First-principles data

| Compound | System | Method | Remark | Result |
|---|---|---|---|---|
| amorphous In-Ga-Zn oxide (In:Ga:Zn = 1:1:2) | O atom (bonded to 3 In and 1 Ga; 3.90 Å from the defect) at an O vacancy holding two H (charge 0; as two H on metals; the missing O was bonded to 2 In and 2 Zn; nearest metals Zn at 1.8 Å, In at 2.2 Å, In at 2.4 Å, Zn at 3.0 Å and Ga at 3.4 Å) | LAK on r2SCAN geometries | such values missed their lab check; a learned potential made the glass | ¹⁷O quadrupole coupling constant (C_Q) 3.03 MHz |
| amorphous In-Ga-Zn oxide (In:Ga:Zn = 10:1:1) | O atom (bonded to 4 In; 2.98 Å from the defect) at an O vacancy (charge +2; the missing O was bonded to 3 In and 1 Zn; nearest metals Zn at 2.1 Å, In at 2.2 Å, In at 2.3 Å, In at 2.3 Å and Ga at 3.4 Å) | DFT (r2SCAN) | such values missed their lab check; a learned potential made the glass | ¹⁷O quadrupole coupling constant (C_Q) -1.91 MHz; quadrupolar asymmetry parameter ηQ 0.17 |
| a-InGaZnO4 (cooling rate 270 K/ps) | O atom (bonded to 3 In and 2 Zn at 2.14 to 2.36 Å), pristine, quenched model 7 | LAK on r2SCAN geometries | such values missed their lab check; a learned potential made the glass | ¹⁷O quadrupole coupling constant (C_Q) 1.72 MHz |
| a-In-Ga-O (cation ratio In:Ga = 1:5) | O atom (bonded to 3 Ga; 2.91 Å from the defect) at interstitial H (charge -1; as a hydroxyl; nearest metals Ga at 2.4 Å, Ga at 2.7 Å, In at 2.7 Å, Ga at 2.9 Å and Ga at 3.6 Å) | DFT (r2SCAN) | such values missed their lab check; a learned potential made the glass; metals trap two of the electrons, and in HSE06 such forms are almost never as stable as charge +1; includes a lasting rearrangement of the glass | ¹⁷O quadrupole coupling constant (C_Q) 4.64 MHz; quadrupolar asymmetry parameter ηQ 0.10 |
| a-In-Ga-O (cation ratio In:Ga = 1:1) | O atom (bonded to 4 In; 3.03 Å from the defect) at an O vacancy (charge 0; the missing O was bonded to 3 In and 1 Ga; nearest metals Ga at 1.8 Å, In at 1.8 Å, In at 2.2 Å, In at 2.5 Å and Ga at 3.3 Å) | DFT (r2SCAN) | such values missed their lab check; a learned potential made the glass | ¹⁷O quadrupole coupling constant (C_Q) 4.70 MHz; quadrupolar asymmetry parameter ηQ 0.19 |
| a-In–Ga–Zn–O with cation ratio In:Ga:Zn = 1:2:1 | O atom (bonded to 3 Ga; 3.82 Å from the defect) at interstitial H (charge -1; as a hydroxyl; nearest metals Ga at 2.4 Å, Zn at 2.5 Å, Zn at 2.5 Å, In at 2.6 Å and Ga at 2.8 Å) | DFT (r2SCAN) | such values missed their lab check; a learned potential made the glass; metals trap two of the electrons, and in HSE06 such forms are almost never as stable as charge +1 | ¹⁷O quadrupole coupling constant (C_Q) 5.21 MHz; quadrupolar asymmetry parameter ηQ 0.34 |
| a-In-Zn-O (cation ratio In:Zn = 1:1) | O atom (bonded to 3 In and 1 Zn; 2.70 Å from the defect) at an O vacancy holding one H (charge +1; as H on metal; the missing O was bonded to 3 In and 1 Zn; nearest metals Zn at 2.0 Å, In at 2.2 Å, In at 2.2 Å, In at 2.7 Å and Zn at 3.3 Å) | HSE06 on r2SCAN geometries | such values missed their lab check; a learned potential made the glass; the sign means little, as η is near 1 | ¹⁷O quadrupole coupling constant (C_Q) -1.56 MHz |
| amorphous In2O3 | O atom (bonded to 3 In; 3.22 Å from the defect) at an O vacancy (charge +2; the missing O was bonded to 3 In; nearest metals In at 2.2 Å, In at 2.6 Å, In at 2.7 Å, In at 3.4 Å and In at 3.7 Å) | DFT (r2SCAN) | such values missed their lab check; a learned potential made the glass; includes a lasting rearrangement of the glass | ¹⁷O quadrupole coupling constant (C_Q) 5.28 MHz; quadrupolar asymmetry parameter ηQ 0.24 |
| a-In–Ga–Zn–O with cation ratio In:Ga:Zn = 2:1:2 | O atom (bonded to 2 Ga and 1 Zn; to 1 In and 2 Ga without the defect; 1.82 Å from the defect) at interstitial H (charge +1; as a hydroxyl; nearest metals In at 2.5 Å, Ga at 2.7 Å, In at 2.7 Å, In at 2.9 Å and Ga at 2.9 Å) | HSE06 on r2SCAN geometries | such values missed their lab check; a learned potential made the glass | ¹⁷O quadrupole coupling constant (C_Q) 2.52 MHz |
| a-In-Zn-O (cation ratio In:Zn = 1:3) | O atom (bonded to 1 In and 3 Zn; 2.66 Å from the defect) at an O vacancy holding one H (charge +1; as H on metal; the missing O was bonded to 1 In and 3 Zn; nearest metals Zn at 1.7 Å, In at 2.1 Å, Zn at 2.2 Å, Zn at 2.5 Å and Zn at 3.1 Å) | LAK on r2SCAN geometries | such values missed their lab check; a learned potential made the glass | ¹⁷O quadrupole coupling constant (C_Q) 2.82 MHz |
| a-In–Ga–Zn–O with cation ratio In:Ga:Zn = 1:3:6 | O atom (bonded to 2 Ga and 1 Zn at 1.80 to 2.01 Å), pristine, quenched model 3 | LAK on r2SCAN geometries | such values missed their lab check; a learned potential made the glass; the sign means little, as η is near 1 | ¹⁷O quadrupole coupling constant (C_Q) 5.16 MHz |
| amorphous In-Ga-Zn oxide (In:Ga:Zn = 5:1:3) | O atom (bonded to 2 In and 1 Ga at 1.93 to 2.22 Å), defect-free, quenched sample 3 | DFT (r2SCAN) | such values missed their lab check; a learned potential made the glass | ¹⁷O quadrupole coupling constant (C_Q) -3.38 MHz; quadrupolar asymmetry parameter ηQ 0.37 |